TeSe (P1, #1), electrons in the conduction band by r2SCAN + SOC (remark: The undoped crystal's own electrons and holes change the coefficient by 10 μV/K or more up to 10¹⁸ per cm³ at 600 K and up to 10¹⁹ at 900 K, and the second set's often at heavier doping and lower temperature too. Those values hang on the gap, and on giving electrons and holes the same relaxation time. r2SCAN usually makes a gap too narrow. HSE06 gives these bands a gap of 0.86 eV) → maximum power factor per unit relaxation time (PF/τ) for Seebeck magnitudes ≥ 100 μV/K at 600 K 39 ×10¹⁰ W/(m K² s)
Pd (111) on top of AlPO$_{4}$ (10$\bar{1}$2) (berlinite structure) by r2SCAN+rVV10 with HSE06 band edges → Schottky barrier height for electrons 3.70 eV
BaTi5O11 (P21/c), Cl on O's site, site 4e at 0.3 0.59 0.23, in the growth that favours it most by r2SCAN with HSE06 band edges (remark: further charges may be stable) → formation energy in the +1 charge state with the Fermi level at the valence band maximum -1.66 eV
ZnCd$_{3}$O$_{4}$ (Pmn2$_{1}$, #31), H interstitial defect, Δμ at the growth limit of lowest defect ΔH$_{f}$ by r2SCAN with HSE06 band edges → E$_{form}$ (E$_{F}$ at midgap) -0.44 eV
CdI2-type manganese(II) iodide by r2SCAN0 → spin magnetic moment of Mn 4.68 Bohr magnetons; vs expt.: ordered moment 4.6 μB (CdI2 type, for Mn, helimagnetic phase)
Ca5PtAg2 (Pbam) by r2SCAN meta-GGA → electric field gradient V$_{zz}$ at Pt -19.5 ×10²¹ V/m², electric field gradient asymmetry η at the platinum nucleus 0.14
Ba2Ni2Ge (R-3m) by r2SCAN+rVV10 → electric field gradient V$_{zz}$ at Ge 10.2 ×10²¹ V/m², Ge quadrupolar coupling constant C$_{Q}$ (absolute value) 48.4 MHz, highest NQR transition frequency for Ge 8.07 MHz
Os$_{2}$K$_{3}$RbO$_{6}$ (P$\bar{3}$, #147), 189Os Mössbauer spectrum by r2SCAN meta-GGA → quadrupolar coupling constant at the Os nucleus 4.67 mm/s, electric field gradient V$_{zz}$ at Os 6.56 ×10²¹ V/m², electric field gradient asymmetry η at the osmium nucleus 0.00
NiPt5Sb (P4/mmm) by r2SCAN meta-GGA → ⟨q$_{Bader}$⟩(Ni) 0.62 e, ⟨q$_{Bader}$⟩(Pt) -0.32 e, ⟨q$_{Bader}$⟩(Sb) 0.98 e
Fe$_{5}$ZrB$_{2}$ (Immm, #71) by r2SCAN + SOC → magnetic anisotropy constant K 0.20 MJ/m³, magneto-crystalline anisotropy energy E$_{MCA}$ 0.022 meV per magnetic atom, magnetocrystalline anisotropy field μ₀H_A 0.36 T, hardness parameter κ 0.36, upper bound on (BH)_max 301 kJ/m³
CoCrV (P4/nmm, #129) by r2SCAN + SOC → orbital moment μ$_{L}$ of Cr for spins parallel to the c axis -0.007 Bohr magnetons, orbital moment of Cr for a-axis magnetisation -0.005 Bohr magnetons
ZrNiAuAl (P-6m2), 197Au Mössbauer spectrum by r2SCAN meta-GGA → nuclear quadrupole splitting of Au 0.00 mm/s, electric field gradient V$_{zz}$ at Au -0.019 ×10²¹ V/m², electric field gradient asymmetry η at the gold nucleus 0.00
In$_{3}$PtPd$_{2}$Y$_{3}$ (P$\bar{6}$2m, #189) by r2SCAN meta-GGA → electric field gradient V$_{zz}$ at Pt 11.6 ×10²¹ V/m², electric field gradient asymmetry η at the platinum nucleus 0.00
ScZrFeCu (F-43m) by r2SCAN meta-GGA → mean spins by Hirshfeld partitioning (Fe) 1.61 μB
Ru$_{5}$ScY$_{4}$ (P4/mmm, #123), neutral vacancy on the Y sublattice, Wyckoff position 2g (0, 0, 0.19), Y-rich limit by r2SCAN meta-GGA (remark: ends as Ru on Y's site beside a vacancy of Ru) → change in total magnetic moment 0.0 Bohr magnetons
VNp$_{3}$Rb$_{3}$S$_{8}$ (R$\bar{3}$m, #166) by r2SCAN+rVV10 shifted to the HSE06 gap → α$_{dir}$(589 nm) 10 per μm